First-principles data

r2SCAN meta-GGA gives neodymium iron silicide (NdFe2Si2) (I4/mmm) an average Bader volume of Nd of 18.4 Å³, an average Bader volume of Fe of 13.6 Å³ and an average Bader volume of Si of 18.4 Å³. r2SCAN meta-GGA predicts that the Nb-Ru-Pt compound NbRu2Pt (P4/mmm) has an average Bader volume of Nb of 11.8 Å³, an average Bader volume of Ru of 14.9 Å³ and an average Bader volume of Pt of 17.5 Å³. r2SCAN meta-GGA predicts that the Ca-Ni-Ga compound Ca4Ni2Ga3 (C2/m) has an average Bader volume of Ca of 17.1 Å³, an average Bader volume of Ni of 22.6 Å³ and an average Bader volume of Ga of 29.8 Å³. r²SCAN+rVV10 gives C16H11Cl2NOS (P-1) an average Bader volume of C of 10.1 Å³, an average Bader volume of H of 6.0 Å³, an average Bader volume of O of 17.8 Å³, an average Bader volume of N of 13.7 Å³, an average Bader volume of S of 25.7 Å³ and an average Bader volume of Cl of 29.7 Å³.